Computed values

According to GFN1-xTB (tight binding), AsIn6N5 [#157] has an elastic tensor component C44 of 18.69 GPa, a Poisson's ratio (Voigt–Reuss–Hill average) of 0.352, a Vickers hardness (empirical model) of 3.482 GPa, a speed of sound (longitudinal, polycrystalline) of 4.022 km/s, an aggregate shear-wave velocity V_S of 1.921 km/s and a θ_D from elastic constants of 243.3 K.

At the GFN1-xTB (tight binding) level, ordered In0.8Al0.2P [#160] shows an elastic tensor component C44 of 23.65 GPa, a Poisson's ratio (Voigt–Reuss–Hill average) of 0.329, a Vickers hardness (empirical model) of 3.953 GPa, a speed of sound (longitudinal, polycrystalline) of 4.947 km/s, an aggregate shear-wave velocity V_S of 2.500 km/s and a θ_D from elastic constants of 283.8 K.

According to PET-MAD-S 1.6 (machine-learned potential), CdHg3Se6Zn2 [#156] has an elastic tensor component C44 of 15.65 GPa, a Poisson's ratio (Voigt–Reuss–Hill average) of 0.345, a speed of sound (longitudinal, polycrystalline) of 3.311 km/s, an aggregate shear-wave velocity V_S of 1.610 km/s and a θ_D from elastic constants of 179.1 K.

At the MACE-MPA-0 (machine-learned potential) level, Zr6Sn2O [P-3m1] shows an elastic tensor component C44 of 48.83 GPa, a Poisson's ratio (Voigt–Reuss–Hill average) of 0.338, a speed of sound (longitudinal, polycrystalline) of 5.016 km/s, an aggregate shear-wave velocity V_S of 2.483 km/s and a θ_D from elastic constants of 305.6 K.

According to MACE-MPA-0 (machine-learned potential), CuNSr2Zn [#123] has an elastic tensor component C44 of 21.09 GPa, a Poisson's ratio (Voigt–Reuss–Hill average) of 0.265, a speed of sound (longitudinal, polycrystalline) of 3.962 km/s, an aggregate shear-wave velocity V_S of 2.241 km/s and a θ_D from elastic constants of 263.1 K.

At the PET-OMAD-S (machine-learned potential) level, C6Hf5Nb [#164] shows an elastic tensor component C44 of 192.0 GPa, a Poisson's ratio (Voigt–Reuss–Hill average) of 0.219, a speed of sound (longitudinal, polycrystalline) of 6.125 km/s, an aggregate shear-wave velocity V_S of 3.675 km/s and a θ_D from elastic constants of 528.5 K.

At the MACE-MPA-0 (machine-learned potential) level, ordered Hg0.5Zn0.5S0.25Se0.75 [#160] shows an elastic tensor component C44 of 13.45 GPa, a Poisson's ratio (Voigt–Reuss–Hill average) of 0.345, a speed of sound (longitudinal, polycrystalline) of 3.314 km/s, an aggregate shear-wave velocity V_S of 1.611 km/s and a θ_D from elastic constants of 181.4 K.

According to SevenNet-0 (machine-learned potential), F6KSb [#148] has an elastic tensor component C44 of 4.49 GPa, a Poisson's ratio (Voigt–Reuss–Hill average) of 0.374, a speed of sound (longitudinal, polycrystalline) of 2.246 km/s, an aggregate shear-wave velocity V_S of 1.007 km/s and a θ_D from elastic constants of 133.0 K.

At the HSE03 level, NiSr [#194] shows an elastic tensor component C44 of 19.14 GPa, a Poisson's ratio (Voigt–Reuss–Hill average) of 0.287, a speed of sound (longitudinal, polycrystalline) of 3.742 km/s, an aggregate shear-wave velocity V_S of 2.045 km/s and a θ_D from elastic constants of 231.7 K.

At the MACE-MPA-0 (machine-learned potential) level, CRhW2 [#194] shows an elastic tensor component C44 of 126.1 GPa, a Poisson's ratio (Voigt–Reuss–Hill average) of 0.318, a speed of sound (longitudinal, polycrystalline) of 4.899 km/s, an aggregate shear-wave velocity V_S of 2.531 km/s and a θ_D from elastic constants of 361.8 K.

According to PET-OMAD-S (machine-learned potential), LaPbPd [#186] has an elastic tensor component C44 of 29.39 GPa, a Poisson's ratio (Voigt–Reuss–Hill average) of 0.376, a speed of sound (longitudinal, polycrystalline) of 3.042 km/s, an aggregate shear-wave velocity V_S of 1.357 km/s and a θ_D from elastic constants of 155.8 K.

According to PET-OMat-S (machine-learned potential), AgMo4 [#87] has an elastic tensor component C44 of 72.19 GPa, a Poisson's ratio (Voigt–Reuss–Hill average) of 0.353, a speed of sound (longitudinal, polycrystalline) of 5.329 km/s, an aggregate shear-wave velocity V_S of 2.539 km/s and a θ_D from elastic constants of 336.1 K.

According to PBEsol, Ag2GeLi [#225] has an elastic tensor component C44 of 55.58 GPa and a Poisson's ratio (Voigt–Reuss–Hill average) of 0.349.

According to PET-OMat-S (machine-learned potential), AgAl2LiTe4 [#121] has an elastic tensor component C44 of 17.56 GPa, a highest phonon frequency at q = 0 for the cell used in the calculation of 350.6 cm^-1, a Poisson's ratio (Voigt–Reuss–Hill average) of 0.315, a speed of sound (longitudinal, polycrystalline) of 3.462 km/s, an aggregate shear-wave velocity V_S of 1.801 km/s and a θ_D from elastic constants of 191.5 K.

According to PET-OMat-S (machine-learned potential), ordered NaMgSb0.5P0.5 [#129] (2 + 2 superlattice) has an elastic tensor component C44 of 14.94 GPa, a Poisson's ratio (Voigt–Reuss–Hill average) of 0.262, a speed of sound (longitudinal, polycrystalline) of 4.475 km/s, an aggregate shear-wave velocity V_S of 2.542 km/s and a θ_D from elastic constants of 288.8 K.

At the MACE-MPA-0 (machine-learned potential) level, AgLaPt [#129] shows an elastic tensor component C44 of 32.15 GPa, a Poisson's ratio (Voigt–Reuss–Hill average) of 0.338, a speed of sound (longitudinal, polycrystalline) of 3.297 km/s, an aggregate shear-wave velocity V_S of 1.633 km/s and a θ_D from elastic constants of 191.3 K.